{"compound": "AlAs0.364Sb0.636", "space_group": "#216", "system": "randomly substituted solid solution", "method": "r2SCAN+rVV10", "mixing energy [meV/atom]": 25.0, "interaction parameter [eV per shared site]": 0.216, "density [g/cm³]": 4.10, "volume above Vegard's law [%]": -0.2}
{"compound": "InLiK2As2", "space_group": "#64", "system": "Mg_In, growth conditions most conducive to defect formation", "method": "r2SCAN+rVV10 with HSE06 band edges", "formation energy with Fermi level in mid gap [eV]": -0.11}